HISS gives a H_i center in magnesia (total spin moment of 1 μB in the 0 charge state and 0 μB in the -1 charge state) (remark: one charge is never the lowest (negative U); this method missed its lab check) a (-/0) thermodynamic transition level above the valence band edge of 4.74 eV and a (-/0) thermodynamic transition level below the conduction band edge of 3.07 eV.
DFT-HSE06 gives Pt substituting for Si, plus added H, near the SiO2/Si(001) interface in structural model 3 (at a depth of 3.4 Å in the Si from interface 1) (remark: one site in one model; one charge is only metastable; not checked against measurements) a Fermi energy relative to the Si VBM at which charge states -1 and -2 are equally stable of 1.37 eV.
DFT-HSE06 predicts that a Pt_Ti center in rutile titania (total spin moment of 1 μB in the -1 charge state and 0 μB in the -2 charge state) (remark: the spin is unsure; depends on the cell's size) has a (2-/-) thermodynamic transition level above the valence band edge of 3.11 eV and a (2-/-) thermodynamic transition level below the conduction band edge of 0.31 eV.
r2SCAN+rVV10 predicts that the band of the C-C stretch of CH2 bonded to C and Si (mixed with the rock of CH3 bonded to C; C-C stretch of CH3 bonded to C; one mode per cell) at the reacting site after the step Si-H* + Si(nPr)(OMe)3 → Si-Si(nPr)(OMe)2* + MeOH on H-saturated Si(100)-2×1 (two H per dimer, one on each Si) (computational cell 1.2 nm² in area) (remark: not checked against measurements; the product may have lower forms) has an infrared intensity per cell for polarization perpendicular to the surface of 1.4 km/mol.
ωB97M-V/SMD//B3LYP-D4 gives the first transition state in the aqueous cleavage of the Si-P bond of Si(OH)3-PH2 (a cluster model of phosphorus-doped silicon) by OH⁻ (3 further explicit waters, etchant at 1 mol/L, associative path; at this point: Si-O forms and H transfer) a Si-P Wiberg bond order (bond to the leaving group) of 0.88, a q_IAO(central Si) of 1.61 e, a leaving-phosphorus IAO charge of -0.22 e and a Si-O Wiberg bond order (forming bond) of 0.21.
r2SCAN with HSE06 band edges gives a Rh_Al center in luzonite-type Ga0.75Al0.25As (atomically ordered alloy) (remark: a lower state may be missing; a charge may not be stable; unreliable, as a larger cell changes the relaxation energy greatly) an E_rel (e⁻ capture at q = +1) of 0.21 eV and an average vibrational quantum for electron capture by a centre of charge +1 of 19 meV.
DFT-r2SCAN predicts that H_i-Ca_Ga in monoclinic gallium(III) oxide (Ga site in a shell of 6 O, mean radius 2.00 Å, charge states +1 and 0 with net moments of 1 μB and 0 μB respectively) (remark: one charge would lose its carrier to a band; the host also self-traps holes; from an extrapolated curve; such barriers missed their lab check, and real ones can be far lower) has a classical thermal barrier for hole capture from the 1D configuration-coordinate model, starting charge state 0 of 0.14 eV and a Marcus hole-capture barrier, q = 0 of 0.14 eV.
DFT-r2SCAN gives a Ga atom (bonded to 5 O; to 4 O without the defect; 3.81 Å from the defect) at an O vacancy (charge 0; the missing O was bonded to 3 Ga; nearest metals Ga at 1.4 Å, Ga at 1.9 Å, Ga at 2.7 Å, Zn at 3.2 Å and Ga at 3.5 Å) in amorphous gallium zinc oxide with an atomic Ga:Zn ratio of 2:1 (remark: such values missed their lab check; a learned potential made the glass) a gallium-71 quadrupolar coupling C_Q of 8.6 MHz and a η (EFG) of 0.71.
r2SCAN+rVV10 gives the reaction O-Cu(hfac)* + HCOOH → O-Cu(O2CH)* + Hhfac (co-reactant's ligand exchange; following O-H* + Cu(hfac)2 → O-Cu(hfac)* + Hhfac; the grafted Cu is bonded to one O of the surface) on α-cristobalite SiO2(101) with 4.9 single silanols per nm² (1.63 nm² cell) (remark: this method missed its lab check on barriers; a higher saddle may lie on the way; the saddle may be that of another motion) an activation energy from the adsorbed state of 1.17 eV, a transition-state energy relative to the separated reactants of -0.12 eV, a reverse activation barrier measured from the adsorbed final state of 0.12 eV and a maximum uphill energy along the full pathway through desorption, from any state to any later one of 2.19 eV.
harmonic transition-state theory on optB88-vdW//rev-vdW-DF2 gives bond scission in SiH3CH3* to give CH3* and SiH3* on Si-terminated CoSi2(111) with a pre-existing Co adlayer of 5.4 atoms per nm² (slab area 1.12 × 10⁻¹⁴ cm² per cell) (remark: the same calculation in rev-vdW-DF2 missed its lab check on clean surfaces' barriers; an adsorbed state may be short-lived; it may split as it lands; only an estimate, as no saddle converged) a log10 of the forward rate constant in s⁻¹ at 200 °C of 2.8, a log10 of the forward rate constant in s⁻¹ at 300 °C of 4.3 and a log10 of the forward rate constant in s⁻¹ at 400 °C of 5.4.
r2SCAN ΔSCF on r2SCAN+rVV10 geometries gives a surface O atom (bonded to H and Zr, and to Hf of the adsorbate; 0.1 Å below the adsorbate-free surface's top heavy atom; one of 2 alike) beside the adsorbed product of the step O-H* + Hf(NEtMe)4 → O-Hf(NEtMe)3* + HNEtMe on (-111) face of monoclinic-phase ZrO2 hydroxylated to 2.3 terminal and 2.3 bridging OH nm⁻² with 2.3 coadsorbed H2O nm⁻² (0.75 nm⁻² coverage) (remark: its lab check passed, but had no case like this; the product may have lower forms) an O 1s core-level binding energy (CLBE, from the surface's pre-adsorption vacuum level, aligned to one measured peak) of 536.12 eV, an O 1s core-level shift with respect to the substrate line of 1.62 eV, an initial-state term of ΔE_B(O 1s) relative to the substrate line of 0.43 eV and a final-state term of ΔE_B(O 1s) relative to the substrate peak of 1.19 eV.
r2SCAN+rVV10 gives one Sc atom on free-standing monolayer 1T-HfSe2 with one Se vacancy in the upper face (where it lands from above, in a periodic sheet of 47 atoms) (remark: the spin state depends on the k-mesh) an E_HOMO − E_vac (atom side) of -4.50 eV and a LUMO energy relative to the vacuum level on the atom's side of -4.37 eV.
r2SCAN ΔSCF on r2SCAN+rVV10 geometries predicts that a C atom (bonded to 2 H, N and C; one of 2 alike) of intact adsorbed HNEt2 on bare α-Al2O3(0001) (coverage 0.73 per nm²) (remark: not checked against measurements) has a core-level C 1s binding-energy shift (relative to C bonded to 2 H, N and C in gaseous HNEt2) of 0.30 eV, an initial-state part of the C 1s shift (relative to C bonded to 2 H, N and C in gaseous HNEt2) of 1.20 eV and a final-state (screening) part of the C 1s shift (relative to C bonded to 2 H, N and C in gaseous HNEt2) of -0.90 eV.
RPBE//rev-vdW-DF2 gives the reaction Ni(PF3)* → Ni* + PF3* on Ni-terminated δ-Ni2Si(100) (axes b < a < c) precovered with 1.9 PF3 per nm² (slab area 1.05 × 10⁻¹⁴ cm² per cell) an E_a from the adsorbed reactant of 1.02 eV and an activation energy of the reverse reaction from the separately adsorbed products of 0.91 eV.
rev-vdW-DF2//r2SCAN+rVV10 gives the removal of one surface atom as IrCl3(g) on initially unpassivated iridium (100) surface with chlorine adsorbed to an areal density of 6.8 atoms/nm² (periodic surface cell, 1.18 nm² in area) (remark: not checked against measurements; an upper bound) a removal energy at the easiest site found, with any ligands taken from the surface of 7.58 eV.
binary-encounter-Bethe (BEB) theory on G0W0 levels//ωB97X-D3(BJ) predicts that gaseous RuCl3(NH2) (name: amidotrichlororuthenium) (remark: not checked against measurements) has a total ionisation cross section σ_ion for 70 eV electrons of 19.0 Å², a total ionisation cross section σ_ion for 100 eV electrons of 18.3 Å², a total ionisation cross section σ_ion for 200 eV electrons of 14.4 Å², a total ionisation cross section σ_ion for 500 eV electrons of 8.43 Å² and a total ionisation cross section σ_ion for 1000 eV electrons of 5.09 Å².
rev-vdW-DF2 predicts that an ordered monolayer of the thiol C10H5F17S (R-SH → RS* + ½ H2, R = 1H,1H,2H,2H-perfluorodecyl) on bare NiAl(110) (2.89 molecules per nm², 1 per cell) (remark: this kind of calculation missed its lab check) has a coating thickness t (highest atom of the surface before coating to highest atom of the monolayer, H ignored) of 11.6 Å.
r2SCAN ΔSCF on r2SCAN+rVV10 geometries predicts that a Ta atom (in C6H19N3OTa; bonded to 3 N and O, and to 2 O of the surface) of the adsorbed product of the step O-Ta(NMe2)4* + H2O → O-Ta(NMe2)3(OH)* + HNMe2 (earlier: Ta(NMe2)5 binds at O-H and loses NMe2 as HNMe2) on La2O3(0001) (hexagonal, hydroxylated, 10.0 OH/nm²) (0.83 nm⁻² coverage) (remark: not checked against measurements; one of several forms of this termination; the surface is metastable, as it has a lower form; the product may have lower forms; a little less sure, as it converged slowly; less sure for a transition metal in a compound) has a Ta 4f7/2 core-level binding-energy shift relative to Ta with 5 N neighbours in gaseous PDMAT of -0.87 eV and a final-state (screening) part of the Ta 4f7/2 shift (relative to Ta bonded to 5 N in gaseous Ta(NMe2)5) of -0.69 eV.
DD-RSH-CAM gives Ag on Sc's site in cubic Sc2O3 (space group Ia-3) (on the 8a site with 6 O neighbours at a mean 2.12 Å) (remark: less sure for a partly filled d or f shell; a charge may not be stable; the host's gap may be too wide) a (+/2+) thermodynamic transition level above the valence band edge of 1.52 eV, a (+/2+) thermodynamic transition level below the conduction band edge of 5.76 eV, a (0/+) thermodynamic transition level above the valence band edge of 1.53 eV and a (0/+) thermodynamic transition level below the conduction band edge of 5.75 eV.
B2GP-PLYP-D3(BJ)//ωB97X-D3(BJ) predicts that the gas-phase ion-pair formation e⁻ + Cu(acac)(py) → Cu(acac)⁻ + pyridine⁺ + e⁻ (acac: acetylacetonato, py: pyridine) (remark: not checked against measurements) has a thermodynamic energy threshold E_thr at 0 K of 10.30 eV.
ωB97M-V//ωB97X-D3(BJ) predicts that the gas-phase dissociative electron attachment e⁻ + Mg(EtCp)(OH) → Mg(OH) + EtCp⁻ (remark: not checked against measurements) has a thermodynamic energy threshold E_thr at 0 K of 1.82 eV.
r2SCAN + T-matrix and Boltzmann transport predicts that a Sb_Te center in zinc telluride (q = -1, defect density 1×10²⁰ cm⁻³, without phonon-carrier scattering) (remark: this method missed its lab check on dopants that give free carriers; the defect's scattering is probably a little low; the change in the bonds probably reaches beyond the atoms calculated) has an average rate of phonon scattering by defects at 0.5 THz from bond-stiffness changes alone of 0.0048 ns⁻¹, an average rate of phonon scattering by defects at 1 THz from bond-stiffness changes alone of 0.27 ns⁻¹, an average rate of phonon scattering by defects at 1.5 THz from bond-stiffness changes alone of 8.5 ns⁻¹ and an average rate of phonon scattering by defects at 2 THz from bond-stiffness changes alone of 6.5 ns⁻¹.
transition-state theory on r2SCAN+rVV10 gives a single W adatom on a 2-ML pseudomorphic Cu film on W(110) (remark: not checked against measurements; a lower route may have been missed; the adatom is metastable, as it's lower once it enters or rearranges the surface; the adatom is partly embedded, or the surface buckles under it; probably depends on the cell's size; functionals disagree on its spin; the added element's arrangement is assumed; the prefactor is assumed, and may be tenfold off) a jump rate per path along the easiest diffusion direction at 25 °C of 26000 s⁻¹, a jump rate per path along the easiest diffusion direction at 100 °C of 1.6e+06 s⁻¹, a jump rate per path along the easiest diffusion direction at 250 °C of 1.8e+08 s⁻¹ and a jump rate per path along the easiest diffusion direction at 400 °C of 2.7e+09 s⁻¹.
DFT-r2SCAN predicts that an O atom (bonded to 2 In and 1 Ga; 3.52 Å from the defect) at an O vacancy holding one H (charge -1; as H on metal; the missing O was bonded to 2 Ga and 1 Zn; nearest metals Ga at 1.5 Å, Ga at 1.5 Å, Zn at 2.1 Å, Zn at 3.5 Å and Zn at 3.6 Å) in amorphous In-Ga-Zn oxide (In:Ga:Zn = 1:4:1) (remark: such values missed their lab check; a learned potential made the glass; metals trap two of the electrons, and in HSE06 such forms are almost never as stable as charge +1) has a nuclear quadrupole coupling constant C_Q of ¹⁷O of 5.54 MHz and a η (EFG) of 0.47.